Simulation summary

Task: estimate the optB88-vdW result for TaF5 adsorbed on bare C54-TiSi2(001) (coverage 0.64 per nm², intact) (remark: not checked against measurements; the thin slab distorts; counts from the monomer, though the vapour can be largely dimers; the surface is metastable, as it has a lower form; at best metastable, as a reacted form is lower in r2SCAN+rVV10).
Answer: adsorption energy (negative if bound) -2.50 eV

Q: What does RPBE-D3//r2SCAN+rVV10 give for adsorbed GeH4 on a bare monoclinic ZrO2 (-111) surface (molecular adsorption, coverage 0.75 nm⁻²) (remark: not checked against measurements)?
A: The adsorption energy (negative if bound) is -0.39 eV.

Task: estimate the rev-vdW-DF2//r2SCAN+rVV10 result for HCl on As-dimer-terminated GaAs(100)-(2×2) with an H coverage of one per dimer (molecular adsorption, coverage 0.78 nm⁻²) (remark: not checked against measurements).
Answer: adsorption energy (negative if bound) -0.28 eV

Q: What does ωB97M-V//r2SCAN+rVV10 give for AlMe3 adsorbed on bare wurtzite ZnO(10-10) (molecular adsorption, coverage 0.75 nm⁻²) (remark: not checked against measurements; counts from the monomer, though the vapour can be largely dimers; at best metastable, as a reacted form is lower in r2SCAN+rVV10)?
A: The adsorption energy (negative if bound) is -2.50 eV.

Task: estimate the RPBE//rev-vdW-DF2 result for Ir(acac)(CO)2 adsorbed on Ir(111) precovered with 7.4 Si per nm² (1.61 nm² cell, acac: acetylacetonate) (remark: the same calculation in rev-vdW-DF2 missed its lab check on clean surfaces).
Answer: adsorption energy (negative if bound) -0.40 eV and change in adsorption energy from the clean surface (positive if weaker) 0.56 eV

Q: What does RPBE-D3//r2SCAN+rVV10 give for Ta(NMe2)5 adsorbed on Si(100)-(2×1), with one H on each dimer atom (molecular adsorption, coverage 0.85 nm⁻²) (remark: not checked against measurements)?
A: The adsorption energy (negative if bound) is -0.73 eV.

Q: What does r2SCAN+rVV10//rev-vdW-DF2 give for Ni(Me-amd)2 adsorbed on Ni/Si-terminated NiSi(111) (Me-amd: N,N'-dimethylacetamidinate) (remark: the same calculation in rev-vdW-DF2 missed its lab check)?
A: The adsorption energy (negative if bound) is -5.34 eV and the formation energy (against Ni(s), CH4(g), NH3(g) and H2(g)) is 6.36 eV.

Task: estimate the r2SCAN+rVV10 result for MoCl5 on hydroxylated monoclinic HfO2(-111) with 2.3 terminal and 2.3 bridging OH per nm² (molecular adsorption, coverage 0.76 nm⁻²) (remark: not checked against measurements; partly dissociated, with a bond stretched by over 18%; a bond of the surface opens).
Answer: adsorption energy (negative if bound) -3.17 eV

Q: What does vdW-DF2 give for CF2 on H-precovered Ru(0001) at one monolayer, H in fcc hollows (molecular adsorption, coverage 0.99 nm⁻²) (remark: not checked against measurements; at best metastable, as a reacted form is lower in r2SCAN+rVV10; a bond of the surface opens)?
A: The adsorption energy (negative if bound) is -1.03 eV.

Q: What does RPA+rSE@PBEsol//r2SCAN+rVV10 give for HF adsorbed on the hydroxylated (010) surface of β-Ga2O3 bearing 5.8 terminal OH/nm² and 5.8 bridging OH/nm² (molecular adsorption, coverage 0.73 nm⁻²) (remark: not checked against measurements; at best metastable, as a reacted form is lower in r2SCAN+rVV10)?
A: The adsorption energy (negative if bound) is -0.73 eV.

Q: What does ωB97M-V//r2SCAN+rVV10 give for MeNH2 adsorbed on fluorinated α-Al2O3(0001), with 15.3 bridging F per nm² (molecular adsorption, coverage 0.73 nm⁻²) (remark: not checked against measurements)?
A: The adsorption energy (negative if bound) is -0.30 eV.

Q: What does r2SCAN+rVV10 give for benzene adsorbed on bare Co(0001) (molecular adsorption, coverage 1.19 nm⁻²) (remark: this method missed its lab check)?
A: The adsorption energy (negative if bound) is -1.79 eV.

Task: estimate the RPBE//rev-vdW-DF2 result for adsorbed cyclo-CH(SiI3)CHCHCHCH on hexagonal MoSi2(10-11) with Si termination (remark: the same calculation in rev-vdW-DF2 missed its lab check).
Answer: adsorption energy (negative if bound) -0.10 eV and formation energy (against HI(g), SiH4(g), CH4(g) and H2(g)) 4.78 eV

Q: What does rev-vdW-DF2 give for SiH3(NMe2) adsorbed on bare cubic TaN(100), distorted (molecular adsorption, coverage 0.65 nm⁻²) (remark: the same calculation in r2SCAN+rVV10 missed its lab check; the thin slab distorts; the surface is metastable, as it has a lower form)?
A: The adsorption energy (negative if bound) is -2.03 eV.

Task: estimate the r2SCAN+rVV10 result for bromine adatom on the clean RuAl (110) surface (1.00/nm² coverage) (remark: this method missed its lab check).
Answer: adsorption energy (negative if bound) -3.54 eV and adsorption energy (against half a free Br2 molecule) -2.37 eV

Task: estimate the optB88-vdW//rev-vdW-DF2 result for Mo(N(CH3)2)4 adsorbed on Mo(110) precovered with 3.4 C2H5 per nm² (lateral cell area: 1.75 nm²) (remark: the same calculation in rev-vdW-DF2 missed its lab check on clean surfaces).
Answer: adsorption energy (negative if bound) -2.62 eV

Task: estimate the r2SCAN+rVV10 result for SiH4 adsorbed on OH-terminated amorphous SiO2 (4.1 OH nm⁻²) (molecular adsorption, coverage 0.69 nm⁻²) (remark: this method missed its lab check; one small patch, and a learned potential made the glass; the surface is metastable, as it has a lower form).
Answer: adsorption energy (negative if bound) -0.33 eV

Task: estimate the r2SCAN+rVV10 result for clean Si-Co-Si trilayer-terminated CoSi2(111) with adsorbed Si2H6 (molecular adsorption, coverage 0.91 nm⁻²) (remark: not checked against measurements; at best metastable, as a reacted form is lower in r2SCAN+rVV10).
Answer: adsorption energy (negative if bound) -0.32 eV

Task: estimate the rev-vdW-DF2 result for IrCp(CO)2 adsorbed on Al/Ir-terminated IrAl(110) (remark: this method missed its lab check).
Answer: adsorption energy (negative if bound) -2.86 eV and formation energy (against Ir(s), CH4(g), H2O(g) and H2(g)) 7.47 eV

Task: estimate the RPBE-D3//r2SCAN+rVV10 result for TiCl4 adsorbed on Ge(111), with one Cl on each top Ge atom (coverage 0.80 per nm², intact) (remark: not checked against measurements).
Answer: adsorption energy (negative if bound) -0.29 eV

Task: estimate the ωB97M-V//r2SCAN+rVV10 result for acetic acid adsorbed on 4H-SiC(0001), with one H on each top Si atom (molecular adsorption, coverage 1.02 nm⁻²) (remark: not checked against measurements).
Answer: adsorption energy (negative if bound) -0.27 eV

Task: estimate the rev-vdW-DF2 result for HCl* on Al/Rh-terminated RhAl(110) (remark: this method missed its lab check; some starts fell apart, so it may be short-lived).
Answer: adsorption energy (negative if bound) -0.25 eV

Task: estimate the RPBE//rev-vdW-DF2 result for cyclo[CH2CH2CH2CHCH] on Si-terminated IrSi(011) (axes b < a < c) (remark: the same calculation in rev-vdW-DF2 missed its lab check).
Answer: adsorption energy (negative if bound) -0.26 eV and formation energy (against CH4(g) and H2(g)) 5.11 eV

Q: What does RPBE-D3//r2SCAN+rVV10 give for pyridine adsorbed on Si0.5Ge0.5(100)-(2×1), with one Cl on each dimer atom (molecular adsorption, coverage 0.82 nm⁻²) (remark: not checked against measurements; one random arrangement of the alloy; a bond of the surface opens)?
A: The adsorption energy (negative if bound) is -0.25 eV.

Q: What does r2SCAN+rVV10 give for iPrOH adsorbed on bare W(110) (molecular adsorption, coverage 0.88 nm⁻²) (remark: this method missed its lab check)?
A: The adsorption energy (negative if bound) is -1.22 eV.

Task: estimate the ωB97M-V//r2SCAN+rVV10 result for Pt(MeCp)Me3 adsorbed on β-Si3N4(0001) with 6.0 NH2 and 6.0 NH per nm² (molecular adsorption, coverage 0.67 nm⁻²) (remark: not checked against measurements).
Answer: adsorption energy (negative if bound) -0.69 eV

Task: estimate the HSE06-D3//r2SCAN+rVV10 result for ZrCp(NMe2)3 adsorbed on bare AlN(10-10) (molecular adsorption, coverage 0.59 nm⁻²) (remark: not checked against measurements; partly dissociated, with a bond stretched by over 18%; at best metastable, as a reacted form is lower in r2SCAN+rVV10).
Answer: adsorption energy (negative if bound) -4.87 eV

Q: What does rev-vdW-DF2//r2SCAN+rVV10 give for SiCl4 on a GaN(0001) slab with 75% as many F as top Ga atoms (molecular adsorption, coverage 0.95 nm⁻²) (remark: not checked against measurements; partly dissociated, with a bond stretched by over 18%; the slab has an unscreened polarization field; at best metastable, as a reacted form is lower in r2SCAN+rVV10; a bond of the surface opens)?
A: The adsorption energy (negative if bound) is -0.75 eV.

Task: estimate the optB88-vdW//rev-vdW-DF2 result for C2H4* on Al/Sc-terminated Al3Sc(111) (remark: the same calculation in rev-vdW-DF2 missed its lab check).
Answer: adsorption energy (negative if bound) -0.96 eV and formation energy (against CH4(g) and H2(g)) 1.35 eV

Q: What does rev-vdW-DF2 give for atomic Cl adsorbed on Si-terminated ZrSi2(021) (axes c < a < b) (remark: this method missed its lab check)?
A: The adsorption energy (negative if bound) is -3.95 eV and the formation energy (against HCl(g) and H2(g)) is -1.67 eV.

Q: What does rev-vdW-DF2//r2SCAN+rVV10 give for Hf(NEtMe)4 adsorbed on a free monolayer of h-BN (molecular adsorption, coverage 0.74 nm⁻²) (remark: not checked against measurements)?
A: The adsorption energy (negative if bound) is -0.70 eV.

Q: What does RPBE-D3//r2SCAN+rVV10 give for adsorption structure of OH on bare, non-hydroxylated α-MoO3(010) (molecular adsorption, coverage 0.77 nm⁻²) (remark: not checked against measurements)?
A: The adsorption energy (negative if bound) is -0.18 eV.